Computed values

Q: What does DFT-r2SCAN give for tetragonal V3Cr2Fe in P4/mmm, #123?
A: The zz component of the Cr electric-field-gradient tensor in its principal axis system is 1.12 ×10²¹ V/m², the Cr-site field-gradient asymmetry parameter is 0.00, the absolute value of the nuclear quadrupole coupling constant of chromium is 4.08 MHz, the highest nuclear quadrupole resonance frequency of chromium is 2.04 MHz, the zz component of the Fe electric-field-gradient tensor in its principal axis system is -2.77 ×10²¹ V/m² and the Fe-site field-gradient asymmetry parameter is 0.00.

Q: What does r2SCAN+rVV10 give for Ba2Se3 in C2/m?
A: The elastic stiffness constant C46 is -10.3 GPa.